Computed values

model 2 of an O vacancy with added 2 F near the a-SiO2/a-InGaZnO4 interface, d_int = 1.7 Å (in a-SiO2, from interface #1); HISS (remark: one site in one model; shallow levels aren't counted); most stable charge state over the full EF range of the a-InGaZnO4 bandgap 0.00 e
near-interface W_Ga plus F in an a-Al2O3/a-InGaZnO4 stack, d_int = 0.5 Å (in a-InGaZnO4, from interface #1); TASK (remark: one site in one model; shallow levels aren't counted; includes a wider rearrangement of the stack); most stable charge state over the full EF range of the a-InGaZnO4 bandgap 2 e
O vacancy near the amorphous HfO2/amorphous InGaZnO4 interface, a-HfO2 side, 5.7 Å from interface 1, site with 3 Hf nearest neighbors; hybrid DFT (HSE06) (remark: one site in one model; shallow levels aren't counted; a lower structure may be missing); most stable charge state over the full EF range of the a-InGaZnO4 bandgap 2 e